We ran HSE06 hybrid DFT on the (011) surface of CuRhSnS4 [Imma] (ending in Sn over Cu, from the bulk band edges) and found that its ionization energy is 4.90 eV. When a substitutional Cl impurity at the O site in Ga₃O₃(PO₄) [R3m, No. 160] (site 9b at 0.21 0.79 0.77) is calculated with r²SCAN with HSE06 band edges, the transition level above valence band (+1/0) is 5.37 eV and the transition level below conduction band (+1/0) is 0.06 eV. When a neutral O vacancy in TiSn₇O₁₆ [Immm, No. 71] (site 4e at 0.3 0 0, O-rich) is calculated with r2SCAN meta-GGA, the unrelaxed formation energy is 5.01 eV and the change of net moment is 0.0 μB. We ran r²SCAN+rVV10 with HSE06 band edges on a substitutional Cr impurity at the Y site in Ba₂YAlSe₅ [P-1, No. 2] (in the growth that favours it most) (remark: further charges may be stable) and found that its formation energy with Fermi level in mid gap is 0.66 eV. When a chemically disordered alloy of Sc₀.₂₆₇Pb₀.₇₃₃Se [Fm-3m, No. 225] is calculated with r²SCAN+rVV10 (remark: The cell didn't keep the structure that is given, since its atoms moved up to 1.1 Å from their sites and it was strained by 9%, so its values are those of a distorted form), the formation energy is -0.95 eV per atom. When the (10-2) surface of BaBi2B4O10 [P21/c] (ending in O over B) is calculated with r2SCAN meta-GGA, the tensile surface stress averaged over directions is 0.1 N/m. When F on Se's site in MgCdZn2Se4 [I-42m] is calculated with HSE06 hybrid DFT, the transition level above valence band (+1/-1) is 2.14 eV and the transition level below conduction band (+1/-1) is 0.29 eV. When a substitutional As impurity at the Ge site in FeSi-type RuGe (in the growth that favours it most) is calculated with r²SCAN with HSE06 band edges (remark: further charges may be stable), the formation energy with Fermi level at valence band top (charge +1) is 0.14 eV.